{"formula": "chalcopyrite silver aluminum sulfide", "sg": "I-42d, #122", "xc": "GAM", "ΔHf [eV per atom]": -0.5}
{"formula": "BaLaMg5Si3", "sg": "Imm2, #44", "xc": "DFT (PBEsol)", "ΔHf [eV per atom]": -0.3}